| formula | symmetry | functional | remark | DOS within ~0.2 eV of EF [states/eV per atom] |
|---|---|---|---|---|
| ordered In₀.₇₅Ga₀.₂₅Bi | #8 | PW91 | doubtful | 0.095 |